* PdAl15W8O48 [C2]: DFT-HSE06 enthalpy of formation -2.52 eV per atom
* Dy₅Se₄ [R3̄m]: r²SCAN+rVV10 enthalpy of formation -1.80 eV per atom
* Ga₂GeTe [I4̄2d]: r²SCANh enthalpy of formation -0.26 eV per atom
* KLa20Ag3S32 [I-4]: r²SCANh enthalpy of formation -2.35 eV per atom
* Ag4CdGe2S7 [Cc], no spin: r²SCAN+rVV10 enthalpy of formation -0.37 eV per atom
* Ta₂ZrB₆ [P6/mmm]: DFT-r2SCAN enthalpy of formation -0.81 eV per atom
* Zn₂BaO₃ [Immm]: r²SCANh enthalpy of formation -2.05 eV per atom
* Y3Mg2Pd3 [P63/mcm]: DFT-r2SCAN enthalpy of formation -0.73 eV per atom
* Mo₅LaO₈ [P2₁/c]: DFT-HSE06 enthalpy of formation -2.07 eV per atom
* V₈BaO₁₆ [P1̄]: r²SCAN+U enthalpy of formation -2.60 eV per atom
* V₂Bi₄O₁₁ [P2₁/c]: DFT-r2SCAN enthalpy of formation -1.88 eV per atom
* GaAlSb2 [P-4m2]: DFT-HSE06 enthalpy of formation -0.27 eV per atom
* ordered Mg₀.₅Zn₀.₅Au [Fm3̄m], ISPIN = 1: DFT-r2SCAN enthalpy of formation -0.43 eV per atom
* MoNbSe₄ [P6̄m2]: r²SCAN+rVV10 enthalpy of formation -0.86 eV per atom
* SrGeO3 [P-1]: DFT-HSE06 enthalpy of formation -2.38 eV per atom
* ferroelectric perovskite cadmium titanate [Pna2₁]: DFT-r2SCAN enthalpy of formation -2.53 eV per atom; vs experiment: CdTiO3 (phase not stated): formation enthalpy = -1231.8 kJ/mol (298 K)